DFT results

[optB86b-vdW on r2SCAN geometries] N1 Ta1 (P-62m, no. 189), indium impurity atoms dissolved, rich limits set by the pure elements or spontaneous vacancies, ignoring other compounds (remark: not checked against measurements; may not be converged with the cell's size; this route is in doubt): equilibrium Ea for interstitial diffusion from the ground-state site, Ta-rich = 10.15 eV, equilibrium Ea for interstitial diffusion from the ground-state site, N-rich = 12.83 eV